Calculated properties

crystal & space group & case & theory & remark & energy of formation [eV] \\
\hline
monoclinic zirconium dioxide & - & Hᵢ× defect, 24-atom simulation cell, Zr-rich chemical potentials & SevenNet-l3i5 (machine-learned potential) & - & 1.47 \\
SrRuO3 & Cmcm & neutral H interstitial, 30-atom cell, from the pure elements & optB88-vdW & doubtful: it includes the strain energy of another functional's geometry & -0.09 \\
rutile magnesium fluoride & - & V_{F}× defect, in-plane strain: +1.5% biaxial, plane: (001), cell size: 24 atoms, μ_Mg at the Mg-rich limit & PBE+D3 & doubtful: it includes the strain energy of another functional's geometry & 1.52 \\
AlSb & I-4m2 & neutral Al vacancy, under +1.6% of biaxial strain in the (001) plane, 54-atom cell, Al-rich & WC & doubtful: it includes the strain energy of another functional's geometry & 2.51 \\
MoSeS & P-3m1 & neutral S-on-Mo antisite (next to 6 Se), 36-atom cell, from the pure elements & r2SCAN+D3(BJ) & - & 5.93 \\
orthorhombic ordered Ge₀.₅Si₀.₅O₂ & Cmmm, no. 65 & Ge_{Si}× defect, biaxially strained by -1.5% in the (001) plane (tetragonal {001}), cell of 24 atoms, relative to the elemental phases & PBEsol & - & 3.12 \\
monoclinic Ga₂AlNAs₂ & Pm, no. 6 & Alᵢ× defect, 24-atom supercell, referenced to the pure elements & PBE+D4 & doubtful: it includes the strain energy of another functional's geometry & 1.56 \\
InGaAl2O6 & Cm & neutral Al vacancy (6-fold site), 30-atom cell, from the pure elements & PBEsol+D3(BJ) & doubtful: it includes the strain energy of another functional's geometry & 12.58 \\